First-principles data

LDA run on rock-salt TiN (Fm-3m), (001) surface, 8.4 Å film (remark: doubtful: it includes the strain energy of another functional's geometry) finished: surface energy = 1.85 J/m2